WC gives hexagonal cesium magnesium chloride (+1.5% uniaxial strain along [0001]) an electron band mass of 0.38 m₀. GGA-PBEsol predicts that ScGa2AlN4 (space group Pm) has an electron band mass of 0.26 m₀.